Simulation summary

Crystal & Symmetry & Case & Theory & e²Qq/h (¹⁴N) [MHz] & Voronoi spin population of the atom [electrons] \\
\hline
wurtzite AlN & P63mc & Pt on Al's site, charge +1, spin 1, about C3v symmetry, nucleus: N with 3 Al at 1.94 Å and 1 Pt at 2.03 Å, 2.03 Å from the atom with the most spin & r2SCAN on HSE06 geometries & 4.72 & 0.041 \\